r2SCAN+rVV10 predicts that amorphous tantalum silicon zirconium oxide (Si/(Ta+Si+Zr) = 0.35, Zr/(Ta+Si+Zr) = 0.28) (remark: a learned potential made the glass) has a density of 4.998 g/cm³, a Young's modulus of 77.245 GPa, a mean coordination of the cations of 5.057, a mean bond length of 1.903 Å and a formation energy of -3.134 eV/atom.

r2SCAN+rVV10 gives amorphous hafnium aluminum silicon oxide (Al/(Hf+Al+Si) = 0.27, Si/(Hf+Al+Si) = 0.18) (remark: a learned potential made the glass) a density of 6.716 g/cm³, a Young's modulus of 136.586 GPa, a mean coordination of the cations of 5.455, a mean bond length of 1.972 Å and a formation energy of -3.441 eV/atom.